RPBE//rev-vdW-DF2 run on F adatom layer on RhAl(110) terminated by both Al and Rh atoms, periodic surface cell of 1.01 square nanometres (remark: not checked against measurements; the surface itself rearranges; at best metastable in rev-vdW-DF2; may be far too high, as forms that rebuild the surface were set aside) finished: average formation energy per adsorbate with respect to F2 gas, 13.8 adsorbates/nm² = -3.17 eV, average formation energy per adsorbate with respect to F2 gas, 15.8 adsorbates/nm² = -3.07 eV
RPBE//rev-vdW-DF2 run on MeCp overlayer on Ir(111), periodic surface cell of 1.61 square nanometres (remark: not checked against measurements; a forced packing, past saturation) finished: adsorbate formation energy averaged over the layer, 4.3 nm⁻², with chemical potentials set by CH4(g) and H2(g) = 8.29 eV
rev-vdW-DF2 run on an adlayer of N(CH3)2 on Mo(111), 1.2 nm² cell finished: coverage-dependent average formation energy per adsorbate, θ = 5.8 nm⁻², relative to CH4, NH3 and H2 in the gas phase = 1.06 eV
r2SCAN+rVV10//rev-vdW-DF2 run on an adlayer of CH3CH(CH2)CH3 on Al-terminated θ-CuAl2(001), 1.46 nm² cell (remark: not checked against measurements; the surface itself rearranges) finished: adsorbate formation energy averaged over the layer, 3.4 nm⁻², with chemical potentials set by CH4(g) and H2(g) = 2.18 eV, adsorbate formation energy averaged over the layer, 4.1 nm⁻², with chemical potentials set by CH4(g) and H2(g) = 2.14 eV, adsorbate formation energy averaged over the layer, 4.8 nm⁻², with chemical potentials set by CH4(g) and H2(g) = 2.33 eV, adsorbate formation energy averaged over the layer, 5.5 nm⁻², with chemical potentials set by CH4(g) and H2(g) = 2.62 eV
RPBE//rev-vdW-DF2 run on an adlayer of CHC on Si-terminated CoSi2(111), 1.12 nm² cell (remark: not checked against measurements) finished: adsorbate formation energy averaged over the layer, 0.9 nm⁻², with chemical potentials set by CH4(g) and H2(g) = 3.83 eV, adsorbate formation energy averaged over the layer, 2.7 nm⁻², with chemical potentials set by CH4(g) and H2(g) = 3.86 eV, adsorbate formation energy averaged over the layer, 3.6 nm⁻², with chemical potentials set by CH4(g) and H2(g) = 3.90 eV, adsorbate formation energy averaged over the layer, 4.5 nm⁻², with chemical potentials set by CH4(g) and H2(g) = 4.00 eV, adsorbate formation energy averaged over the layer, 5.4 nm⁻², with chemical potentials set by CH4(g) and H2(g) = 4.10 eV, adsorbate formation energy averaged over the layer, 6.3 nm⁻², with chemical potentials set by CH4(g) and H2(g) = 4.16 eV
optB88-vdW//rev-vdW-DF2 run on layer of Br adatoms on the Al-terminated (110) surface of Al3Ti, periodic surface cell of 1.4 square nanometres (remark: not checked against measurements; lies above a mixture of thinner and denser layers in rev-vdW-DF2) finished: average formation energy per adsorbate with respect to Br2 gas, 5.7 adsorbates/nm² = -1.94 eV
RPBE//rev-vdW-DF2 run on C5H5 adsorbate layer on NiSi(111) terminated by both Ni and Si, periodic surface cell of 1.54 square nanometres (remark: not checked against measurements; the surface itself rearranges) finished: adsorbate formation energy averaged over the layer, 3.9 nm⁻², with chemical potentials set by CH4(g) and H2(g) = 6.76 eV
r2SCAN+rVV10//rev-vdW-DF2 run on an adlayer of Cp on W(110), 1.78 nm² cell (remark: not checked against measurements) finished: adsorbate formation energy averaged over the layer, 0.6 nm⁻², with chemical potentials set by CH4(g) and H2(g) = 3.96 eV, adsorbate formation energy averaged over the layer, 1.1 nm⁻², with chemical potentials set by CH4(g) and H2(g) = 4.00 eV, adsorbate formation energy averaged over the layer, 1.7 nm⁻², with chemical potentials set by CH4(g) and H2(g) = 4.02 eV, adsorbate formation energy averaged over the layer, 2.2 nm⁻², with chemical potentials set by CH4(g) and H2(g) = 4.02 eV, adsorbate formation energy averaged over the layer, 2.8 nm⁻², with chemical potentials set by CH4(g) and H2(g) = 4.06 eV, adsorbate formation energy averaged over the layer, 3.4 nm⁻², with chemical potentials set by CH4(g) and H2(g) = 4.22 eV